Simulation summary

According to DFT-r2SCAN, the (110) surface plane of orthorhombic In$_{2}$GaAs$_{3}$ (indium gallium arsenide) (C222$_{1}$) (11.3 Å film) (remark: doubtful: it includes the strain energy of another functional's geometry) has a γ$_{surf}$ of 0.91 J m-2.
At the DFT-HSE06 level, the (010) surface plane of monoclinic AlAsGa$_{2}$Te$_{3}$ (Cm) (10.2 Å film) shows a γ$_{surf}$ of 0.36 J m-2.
According to DFT-r2SCAN, the (001) surface plane of tetragonal Pt-Pd compound PtPd$_{8}$ (I4/mmm) (5.8 Å film) has a γ$_{surf}$ of 1.78 J m-2.
According to vdW-DF-cx, the (0001) surface plane of hexagonal Mo-Pt-Pd compound MoPt$_{3}$Pd$_{3}$ (P6$_{3}$/m) (4.5 Å film) (remark: doubtful: it includes the strain energy of another functional's geometry) has a γ$_{surf}$ of 2.22 J m-2.
At the DFT-PBEsol level, the (11-20) surface of Li4SrBi2 (R-3m) (7.2 Å film) shows a γ$_{surf}$ of 0.68 J m-2.
According to DFT-r2SCAN, the (110) surface plane of cubic TaOsSb (tantalum osmium antimonide) (F-43m) (13.1 Å film) has a γ$_{surf}$ of 2.13 J m-2.
According to DFT (LDA), the (110) surface plane of cubic V-Mo compound VMo$_{3}$ (Fm-3m) (6.5 Å film) (remark: doubtful: it includes the strain energy of another functional's geometry) has a γ$_{surf}$ of 3.51 J m-2.
According to EAM (force field), the (100) surface plane of monoclinic Fe-Pt-Pd compound Fe$_{4}$Pt$_{2}$Pd$_{3}$ (C2/m) (12.0 Å film) has a γ$_{surf}$ of 2.31 J m-2.
At the DFT-r2SCAN level, the (100) surface plane of tetragonal AgZn$_{2}$GaS$_{4}$ (silver zinc gallium sulfide) (I-42m) (13.7 Å film) shows a γ$_{surf}$ of 0.79 J m-2.
According to DFT-r2SCAN, the (11-20) surface plane of trigonal BaCaAu$_{2}$As$_{2}$ (barium calcium gold arsenide) (P-3m1) (6.7 Å film) (remark: doubtful: it includes the strain energy of another functional's geometry) has a γ$_{surf}$ of 0.82 J m-2.
According to DFT-r2SCAN, the (10-10) surface of Zr2Si (P-62m) (19.0 Å film) has a γ$_{surf}$ of 2.03 J m-2.
According to DFT-HSE06, the (101) surface plane of tetragonal Y-Ni-Zn compound Y$_{3}$Ni$_{2}$Zn (P4/mmm) (9.7 Å film) (remark: doubtful: it includes the strain energy of another functional's geometry) has a γ$_{surf}$ of 1.44 J m-2.
According to DFT-PBEsol, the (11-20) surface plane of rhombohedral Pb$_{4}$SSe$_{4}$Sn (R3m) (8.5 Å film) has a γ$_{surf}$ of 0.34 J m-2.
According to DFT-r2SCAN, the (110) surface plane of α-Li$_{2}$O (8.1 Å film) has a γ$_{surf}$ of 1.10 J m-2.
At the PET-MAD-S 1.6 (machine-learned potential) level, the (10-10) surface plane of C14 Laves phase Ag$_{2}$K (5.0 Å film) shows a γ$_{surf}$ of 0.34 J m-2.
According to DFT-PBEsol, the (001) surface of BaTiO3 (C2/m) (18.1 Å film) has a γ$_{surf}$ of 0.67 J m-2.
At the DFT-PBEsol level, the (10-10) surface plane of hexagonal Au-Zn compound AuZn$_{5}$ (P-62m) (16.5 Å film) shows a γ$_{surf}$ of 1.10 J m-2.
At the DFT-PBEsol level, the (10-10) surface plane of hexagonal ZrOsAs (zirconium osmium arsenide) (P-62m) (11.3 Å film) shows a γ$_{surf}$ of 2.31 J m-2.
At the WC level, the (001) surface plane of tetragonal Cu-Sn compound Cu$_{8}$Sn (I4/mmm) (3.7 Å film) (remark: doubtful: it includes the strain energy of another functional's geometry) shows a γ$_{surf}$ of 1.81 J m-2.
At the DFT-r2SCAN level, the (100) surface plane of tetragonal BCCoZr (P4/nmm) (6.7 Å film) shows a γ$_{surf}$ of 3.03 J m-2.
At the optPBE-vdW level, the (110) surface of Ta2MoN3 (Pmc21) (8.2 Å film) (remark: doubtful: it includes the strain energy of another functional's geometry) shows a γ$_{surf}$ of 2.28 J m-2.
At the CHGNet 0.3.0 (machine-learned potential) level, the (010) surface of wolframite-type MgMoO4 (P2/c) (17.1 Å film) shows a γ$_{surf}$ of 0.34 J m-2.
At the DFT-r2SCAN level, the (10-10) surface plane of hexagonal Mg$_{2}$Ni$_{3}$P (magnesium nickel phosphide) (P6$_{3}$/mmc) (4.2 Å film) shows a γ$_{surf}$ of 1.70 J m-2.
According to DFT (LDA), the (010) surface plane of orthorhombic Zr-Co-Al compound Zr$_{2}$Co$_{2}$Al (Immm) (7.8 Å film) (remark: doubtful: it includes the strain energy of another functional's geometry) has a γ$_{surf}$ of 2.37 J m-2.
According to r²SCAN+rVV10, the (001) surface plane of tetragonal Ca-Mg-Pd compound CaMg$_{4}$Pd$_{2}$ (P4$_{2}$/mnm) (6.6 Å film) has a γ$_{surf}$ of 1.08 J m-2.
At the PET-MAD-S 1.6 (machine-learned potential) level, the (100) surface plane of tetragonal SrPdAuAs$_{2}$ (strontium palladium gold arsenide) (P4/nmm) (4.5 Å film) shows a γ$_{surf}$ of 0.66 J m-2.
According to HSEsol, the (001) surface plane of orthorhombic Pd-In-Ga compound Pd$_{8}$InGa$_{2}$ (Immm) (6.1 Å film) (remark: doubtful: it includes the strain energy of another functional's geometry) has a γ$_{surf}$ of 1.64 J m-2.
According to WC, the (010) surface plane of orthorhombic Cu$_{2}$GeS$_{2}$Se$_{2}$Zn (Pmn2$_{1}$) (13.2 Å film) has a γ$_{surf}$ of 0.25 J m-2.
According to DFT-HSE06, the (11-20) surface plane of hexagonal TiIrGe (titanium iridium germanide) (P-6m2) (4.2 Å film) (remark: doubtful: it includes the strain energy of another functional's geometry) has a γ$_{surf}$ of 2.02 J m-2.
At the r²SCAN+rVV10 level, the (110) surface of ZrTiO4 (I41md) (7.1 Å film) shows a γ$_{surf}$ of 1.34 J m-2.
At the WC level, the (10-10) surface of Rh2NiIn3 (P-3m1) (7.8 Å film) (remark: doubtful: it includes the strain energy of another functional's geometry) shows a γ$_{surf}$ of 1.43 J m-2.
According to vdW-DF, the (110) surface of rock-salt SrS (Fm-3m) (8.4 Å film) has a γ$_{surf}$ of 0.97 J m-2.